{"formula": "gas-phase oxidative addition Rh(MeCp) + GeH4 → RhH(GeH3)(MeCp)", "xc": "ωB97X-D3(BJ)", "remark": "a species has a lower, rearranged form; a species has a lower isomer", "reaction entropy at 298 K and 1 bar [J/(mol K)]": -154.9, "zero-point contribution to the reaction enthalpy [kJ/mol]": 7.8}
{"formula": "La2Si2O7 glass", "case": "reaction La-O + CH3OH → La-OCH3 + H-O of one molecule with one La-O bond, one reaction site selected for a low transition state, bond length 2.36 Å, 6 O on the attacked La, 1 Si and 2 La on the leaving O, angles to that bond at O of 101° and 165°", "xc": "PBE0-D3(BJ) on r2SCAN+rVV10 geometries", "remark": "the same calculation in r2SCAN+rVV10 missed its lab check on reaction energies; a learned potential made the glass; other bonds change too; the search is unsure in glasses with a metal", "reaction energy (from the free gas and the empty glass, negative if favourable) [eV]": -0.69}